r2SCAN meta-GGA predicts that calcium digermanide (CaGe2) in No. 164 has a bulk modulus K of 57 GPa. HSE06 hybrid DFT predicts that K4Hf5O12 in No. 164 has a HSE06 BTE lattice thermal conductivity κL in the best-conducting direction at 300 K of 5.04 W/(m·K). r2SCAN meta-GGA predicts that the (011) surface of Ag2HgGeS4 in Pc has a surface energy γ of 0.23 J/m2. DFT (PBEsol) gives D019 Ti3In in No. 194 a cell volume per atom of 17.5 Å3/atom. r2SCAN, with independent particles predicts that yttrium hexaboride (YB6) in No. 221 has an extinction coefficient k of the film at 365 nm of 1.47 and a n (film, λ = 365 nm) of 3.05. r2SCAN meta-GGA predicts that the (631) surface of Nb8Os in I4/mmm has a work function Φ of 3.75 eV. r2SCAN meta-GGA predicts that KZnAs in P-6m2 has a ΔHf of -0.60 eV per atom. r2SCAN meta-GGA predicts that MgHgSe2 in No. 31 (gap: own, wavelength: 589, thickness: 500) has a calculated absorption onset offset E_onset − Eg of 0.14 eV, a calculated Kane energy at the minimum direct band gap of 2.82 eV, a n(589 nm) of 2.82 and a birefringence at 589 nm of 0.119.